Formula; Symmetry; System; Functional; Remark; Result; experiment
RbAgO2; Cmcm; (100) surface, 9.3 Å film; r2SCAN; -; surface energy 0.21 J/m2; -
AlB2-type zirconium diboride(101̄1) surface; P6/mmm; 12.9 Å thin film; MS-B86bl; -; work function 3.92 eV; ZrB2 (P6/mmm): work function 3.74 eV (298 K)
Ni2In-type AlZr₂; -; -; revTPSS; -; volume 20.2 Å³/atom; -
Fe₃MnNiPd; Pm; Pd-site Co, substituted fraction x = 1/6; HSE12s; doubtful: a reported test of magnetic order or of stability may not show what is said of it; "net spin moment of the cell 91.57 μB; largest spin moment on one atom 4.141 μB"; -
Ni₃Pt₅; P4/mmm; Ni-site Zn (site 1 of 2), dopant: Zn, 8.33%; PBEsol; -; "density of states within about 0.4 eV of the Fermi level 1.371 states/eV per atom; spin polarisation near the Fermi level -28.68 %; net spin moment of the cell 12.53 μB; largest spin moment on one atom 0.732 μB"; -
LN-type zinc metatitanate; -; Zn-site In, substituted fraction x = 1/8; SCAN+rVV10; -; "net spin moment of the cell 1 μB; largest spin moment on one atom 0.153 μB"; -
Nb₂Te₃(100) surface; C2/m; 6.2 Å thin film; LDA; -; work function 4.75 eV; -
Fr5PtPoO2; P4/mmm; neutral O vacancy, 36-atom cell; PBEsol; doubtful: the average over energy may be far from the value at the Fermi level itself, and can even change the other way; density of states within about 0.4 eV of the Fermi level 0.518 states/eV per atom; -